[GLLB-SC] CaAlSiH in P3m1, in the unit cell of SrAlSiH: hole effective mass (harmonic mean over directions) = 0.612 mₑ
[LDA] KLiTe in P4/nmm (remark: doubtful): hole effective mass (harmonic mean over directions) = 0.592 mₑ
[PBEsol] In2ScN3 in P-3m1: hole effective mass (harmonic mean over directions) = 0.404 mₑ, modulus of rigidity (Hill average) = 109.9 GPa, E_Hill = 276.4 GPa, single-crystal elastic constant C11 = 364.5 GPa, single-crystal elastic constant C12 = 112.5 GPa
[PBE] ordered Ga0.5Sc0.5N in R3m, in the unit cell of GaAlN2 (remark: doubtful): hole effective mass (harmonic mean over directions) = 1.883 mₑ